Computed values

Q: What does r²SCAN give for CuFe$_{3}$Cr$_{8}$S$_{16}$ (copper iron chromium sulfide) in P$\bar{4}$m2?
A: The minimum Fe–S interatomic distance is 2.28 Å, the minimum Cu–S interatomic distance is 2.29 Å and the minimum Cr–S interatomic distance is 2.39 Å.

Task: estimate the r²SCAN result for AgAu$_{4}$Zn$_{3}$ intermetallic in I4/mmm.
Answer: volume-specific absorption cross-section σ$_{abs}$/V of a small sphere in H₂O (400–700 nm) 21 μm²/μm³ and volume-specific absorption cross-section σ$_{abs}$/V of a small sphere in H₂O (700–1350 nm) 1.2 μm²/μm³

Q: What does r²SCAN give for NpOs2 in Fd-3m?
A: The magnetization is 0.67 T and the spin polarization at the Fermi level is 41 %.
Experimentally, it has a saturation moment per atom of 0.13 μB (Laves).

Task: estimate the r²SCAN result for Li3SbO3 in I-43m.
Answer: VB1–VB2 splitting 0.00 eV

Q: What does r²SCAN give for Sc$_{12}$Ni$_{5}$Sn intermetallic in Immm?
A: The calculated bandgap energy is 0.00 eV.

Q: What does r²SCAN give for MgZrN$_{2}$ (magnesium zirconium nitride) in Pnma?
A: The b-axis hole effective mass is 0.22 m₀, the hole mass parallel to the c-axis is 1.3 m₀ and the hole mass along the a-axis is 1.4 m₀.

Q: What does HSE06 give for Li$_{2}$CaPuCl$_{8}$ (lithium calcium plutonium chloride) in P$\bar{1}$?
A: The calculated bandgap energy is 2.61 eV.

Task: estimate the r²SCAN+U shifted to the HSE06 gap result for SnCrLaCaO$_{6}$ in Pc.
Answer: direct optical absorption onset E$_{onset}$ at 1 μm⁻¹ 4.37 eV, calculated energy difference ΔE (absorption onset minus band gap) 0.46 eV, direct optical absorption onset E$_{onset}$ at 10 μm⁻¹ 5.90 eV, coefficient of direct absorption for 589 nm light 0.00 per μm and ideal solar cell efficiency for a 0.5 μm thick absorber with direct absorption only 0.0 %

Q: What does r²SCAN give for MgAg$_{6}$Ga intermetallic in P$\bar{1}$?
A: The spectral extent of optical hyperbolicity is 0.00 eV and the mean imaginary part of the interband dielectric function from 800 to 2500 nm is 52.

Task: estimate the r²SCAN result for CaPdPtGa$_{2}$ intermetallic in P4/nmm.
Answer: mean Bader charge on calcium atoms 1.46 e, mean Bader charge on palladium atoms -0.70 e, mean Bader charge on platinum atoms -1.55 e and mean Bader charge on gallium atoms 0.39 e

Task: estimate the r²SCAN result for W2Zn9Ga3 in P-3m1.
Answer: W 5d orbital occupancy per atom 5.9, band center ε_5d − E$_{F}$ of occupied W states -2.55 eV, Zn 3d orbital occupancy per atom 10, band center ε_3d − E$_{F}$ of occupied Zn states -7.83 eV, Ga 4s orbital occupancy per atom 1.2 and band center ε_4s − E$_{F}$ of occupied Ga states -7.18 eV

Task: estimate the r²SCAN result for CaAgSn in P-6m2.
Answer: reflectance dip wavelength 630 nm and reflectance at the dip minimum 47 %

Q: What does r²SCAN shifted to the HSE06 gap give for NaInF$_{3}$ (sodium indium fluoride) in C2/m?
A: The real part of the refractive index at 589 nm with the electric field 9° off the a axis is 1.53, the refractive index along the b axis at 589 nm is 1.60 and the refractive index (589 nm, nearly ⊥ ab plane) is 1.68.

Task: estimate the r²SCAN result for HfRh3Al2 in P4/mmm.
Answer: volume-specific absorption cross-section σ$_{abs}$/V of a small sphere in H₂O (400–700 nm) 17 μm²/μm³ and volume-specific absorption cross-section σ$_{abs}$/V of a small sphere in H₂O (700–1350 nm) 5.7 μm²/μm³

Task: estimate the HSE06 result for SrZrCl$_{6}$ (strontium zirconium chloride) in R$\bar{3}$.
Answer: calculated direct gap E$_{g}$^dir 5.01 eV and calculated band gap with SOC 4.92 eV

Q: What does r²SCAN give for Zr$_{2}$Rh$_{3}$Ga$_{9}$ intermetallic in Cmcm?
A: The volume per atom is 15.7 Å³ per atom.

Q: What does r²SCAN give for Sc2Pd3Au3 in R32?
A: The ω$_{p}$ is 3.94 eV, the rms electron group velocity at E$_{F}$ is 4.47 ×10⁵ m/s, the ρλ is 15.7 ×10⁻¹⁶ Ω m², the minimum unscreened plasma frequency is 3.89 eV, the largest principal plasma frequency is 3.96 eV and the resistivity–mean free path product along the best axis is 15.0 ×10⁻¹⁶ Ω m².

Q: What does r²SCAN give for Ba$_{5}$Ga$_{3}$ intermetallic in I4/mcm?
A: The minimum Ga–Ga interatomic distance is 2.45 Å and the minimum Ba–Ga interatomic distance is 3.57 Å.

Q: What does r²SCAN give for Y$_{2}$Fe$_{3}$Rh$_{2}$B$_{4}$ (yttrium iron rhodium boride) in Fmmm?
A: The Y 4d orbital occupancy per atom is 2.0, the band center ε_4d − E$_{F}$ of occupied Y states is -3.09 eV, the Fe 3d orbital occupancy per atom is 6.8, the band center ε_3d − E$_{F}$ of occupied Fe states is -2.21 eV, the Rh 4d orbital occupancy per atom is 8.2 and the band center ε_4d − E$_{F}$ of occupied Rh states is -3.29 eV.

Q: What does HSE06 give for C$_{12}$H$_{10}$CrO$_{6}$ in P2$_{1}$?
A: The calculated bandgap energy is 3.22 eV.

Q: What does r²SCAN+rVV10 give for C$_{16}$H$_{18}$O$_{6}$ in P$\bar{1}$?
A: The elastic tensor component C$_{45}$ is -3.0 GPa, the elastic tensor component C$_{46}$ is -1.3 GPa and the elastic tensor component C$_{56}$ is 2.3 GPa.

Task: estimate the r²SCAN+rVV10 result for CaAl2(NH2)8 in Pc.
Answer: volume per atom 8.8 Å³ per atom

Q: What does HSE06 give for Ca$_{2}$CuP (calcium copper phosphide) in Amm2?
A: The calculated bandgap energy is 0.00 eV.

Task: estimate the r²SCAN+rVV10 result for ordered Rb$_{0.25}$K$_{0.75}$TlBr$_{2}$ in R$\bar{3}$m.
Answer: density of states effective mass for electrons 0.45 m₀, conduction band effective density of states N$_{c}$ at 300 K 7.6e+18 cm^-3, energy of the next conduction band above the lowest one 0.51 eV, hole mass 2.4 m₀, valence band DOS mass 2.6 m₀ and effective DOS N$_{v}$ (T = 300 K) 1e+20 cm^-3